First-principles data

- YAu3S3 (space group R-3c): r2SCAN+rVV10 ΔH$_f$ -0.8 eV per atom
- PtSr$_5$C$_2$S$_2$ (space group #8): DFT-r2SCAN density 4.25 g/cm3, E$_{hull}$ (compound itself excluded from the hull) 74 meV atom⁻¹, E$_{coh}$ 4.75 eV per atom, density of states at the Fermi energy 0.16 per eV per atom